DFT results

Σ5(310) grain boundary in copper with segregated calcium / DFT (PBE) / work of separation 2.17 J/m^2 / GB segregation energy -1.95 eV per solute / segregation energy for the most loosely bound solute -1.95 eV / GB expansion δz 1.39 Å
Ge2La2Mg(1 0 0) surface (P4/mbm) / RPBE / adsorption energy of atomic nitrogen at the GGA-RPBE level -1.36 eV
AlAs, doped with 10^19 cm⁻³ Cd, grown at 400 °C with anion share 1 / our DFT code (r2SCAN) (remark: in holes, at the solubility limit) / log10 of the doping limit in cm⁻³ 16.82
Ag6Ge3Ni17 (P-1) / DFT (r2SCAN) (remark: the magnetic order is undecided) / site magnetic moment (max.) 0.80 μB / magnetic polarization J 0.25 T / abs(P(E_F)) 58 % / energy of the lowest non-ferromagnetic order relative to the ferromagnetic state 0.0 meV per magnetic atom
Nb10Ni2OSn6 (P-62m), spin polarisation off / DFT (r2SCAN) / formation energy per atom -0.31 eV per atom
HKMG stack (NbN metal, 1.8 nm HfO2 high-k, 1 nm SiO2 IL) with 1 Sr at the cap plane, 3 N at the O plane and 2 atom(s) missing from the second plane / DFT (PBEsol) / work of separation 5.99 J/m^2
Si-terminated 3C-SiC(111) surface fully covered with F, H and NH2 in a 1:1:1 ratio (ε = −3%) / VASP (PBE) / E_grafting -0.491 eV per site / ionisation potential I_p 5.17 eV / electron affinity 4.06 eV
LaRu4Th (P-3m1) / DFT (PBE) / calculated band gap 0.00 eV